Simulation summary

LDA predicts that In4B2As3P3 (space group P1, #1) (remark: doubtful: it includes the strain energy of another functional's geometry) has a mixing energy relative to In2BAs3 and In2BP3 in the Imm2 structure of -18.37 meV/atom.